Calculated properties

crystal & system & method & remark & result \\
\hline
HfO2 with an interfacial layer of SiO2 on Si0.75Ge0.25(001) strained to match silicon & Si atom (bonded to 1 H at 1.47 Å, 2 Si at 2.34 to 2.35 Å and 1 Ge at 2.39 Å; bonded to the added H; 4.6 Å into the Si0.75Ge0.25 from the Si0.75Ge0.25/SiO2 interface at the channel's upper face) at a Si vacancy with added 3 H (charge -1; 3.2 Å into the Si0.75Ge0.25 from the Si0.75Ge0.25/SiO2 interface at the channel's upper face) in a stack & r2SCAN ΔSCF on HSE06 geometries & atoms' shifts narrowly missed their lab check; one small model of the interface; the alloy is an ordered stand-in; the frozen core made Si's shifts 12% too large in test molecules & core-level Si 2p binding-energy shift (relative to the mean line inside the Si0.75Ge0.25 without the defect) -0.31 eV \\
gaseous AsCl2(NEt2) & name: dichloro(diethylamino)arsine & CCSD(T)//ωB97X-D3(BJ) & not checked against measurements; the ion is at best metastable & adiabatic ionization energy 8.30 eV \\
Si–Ge oxidation by H2O2(aq) in SiGe modeled as the SiH2(GeH3)-GeH3 cluster & 6 additional explicit water molecules, 1 M etchant, stepwise oxidation & ωB97M-V/SMD//B3LYP-D4 & this method missed its lab check; in ωB97M-V/SMD it lies below a neighboring minimum, so is no barrier from that side & Gibbs energy of the first transition state relative to the separated reactants (Si-O forms and H transfer, 25 °C) 89.5 kJ/mol \\
clean Al(111) single-crystal surface & ordered monolayer of the phosphonic acid C11H25O3P (R-PO(OH)2 → RPO3H* + ½ H2, R = undecyl) & BEEF-vdW on rev-vdW-DF2 geometries & this kind of calculation missed its lab check & packing density with the lowest energy per molecule (out of 3.63, 4.15 and 4.84) 3.63 molecules/nm² \\